Calculated properties

According to ωB97M-V//ωB97X-D3(BJ), the reaction of MoI4 with HCl to form MoClI3 and HI in the gas phase (remark: this method missed its lab check on transition metals' reaction enthalpies) has a reaction enthalpy at 298 K of 3.5 kJ/mol, a Gibbs energy of reaction at 100 °C and 1 bar of -3.5 kJ/mol, a Gibbs energy of reaction at 200 °C and 1 bar of -5.6 kJ/mol, a Gibbs energy of reaction at 300 °C and 1 bar of -7.7 kJ/mol and a Gibbs energy of reaction at 400 °C and 1 bar of -9.9 kJ/mol.

At the ωB97M-V//ωB97X-D3(BJ) level, the oxidative addition PtCl2(CO)(g) + Cl2(g) → PtCl4(CO)(g) (remark: this method missed its lab check on transition metals' reaction enthalpies) shows a reaction enthalpy at 298 K of -39.3 kJ/mol, a Gibbs energy of reaction at 100 °C and 1 bar of 16.8 kJ/mol, a Gibbs energy of reaction at 200 °C and 1 bar of 32.1 kJ/mol, a Gibbs energy of reaction at 300 °C and 1 bar of 47.2 kJ/mol and a Gibbs energy of reaction at 400 °C and 1 bar of 62.2 kJ/mol.

At the r2SCAN-D4//ωB97X-D3(BJ) level, the gas-phase protolysis MoHCp(CO)3 + HI → MoHI(CO)3 + CpH (remark: the same calculation in ωB97M-V missed its lab check on transition metals' reaction enthalpies) shows a reaction enthalpy at 298 K of 114.1 kJ/mol.

According to PW6B95-D3(BJ)//ωB97X-D3(BJ), the gas-phase protolysis SiHCl(CH3)2 + H2 → SiH2ClCH3 + CH4 has a reaction enthalpy at 298 K of -7.7 kJ/mol.

According to PW6B95-D3(BJ)//ωB97X-D3(BJ), the gas-phase protonolysis Al(CH3CH(CH3)O)(CH3)Cl + HCl → Al(CH3CH(CH3)O)Cl2 + CH4 has a reaction enthalpy at 298 K of -145.8 kJ/mol.

According to CCSD(T)//ωB97X-D3(BJ), the gas-phase ligand-exchange reaction InH2F + BH3 → InH3 + BH2F (remark: not checked against measurements) has a reaction enthalpy at 298 K of -69.7 kJ/mol.

At the ωB97M-V//ωB97X-D3(BJ) level, the gas-phase reaction Hf(CH3)2Cp2 + SiH3OSiOSiH3 → Hf(Si(CH3)(OSiH3)2)(CH3)Cp2 (second reactant: a molecular model of a twofold Si, which is a silylene; surface modeled: silica) (remark: not checked against measurements) shows a reaction enthalpy at 298 K of -158.9 kJ/mol, a Gibbs energy of reaction at 100 °C and 1 bar of -89.3 kJ/mol, a Gibbs energy of reaction at 200 °C and 1 bar of -69.3 kJ/mol, a Gibbs energy of reaction at 300 °C and 1 bar of -49.1 kJ/mol and a Gibbs energy of reaction at 400 °C and 1 bar of -29.0 kJ/mol.

At the CCSD(T)//ωB97X-D3(BJ) level, the gas-phase ligand-exchange reaction SnCl2 + SiH(CH3)3 → SnHCl + SiCl(CH3)3 (remark: not checked against measurements) shows a reaction enthalpy at 298 K of 35.9 kJ/mol.

According to CCSD(T)//ωB97X-D3(BJ), the gas-phase ligand-exchange reaction Pt(CH2CHCH2)2 + Si2H6 → PtH(CH2CHCH2) + CH2CHCH2SiH2SiH3 (remark: not checked against measurements) has a reaction enthalpy at 298 K of 115.0 kJ/mol.

At the PW6B95-D3(BJ)//ωB97X-D3(BJ) level, SiCl(CH3)3 + GeH2 → CH3Si(CH3)2GeH2Cl (insertion, gas phase) shows a reaction enthalpy at 298 K of -133.0 kJ/mol.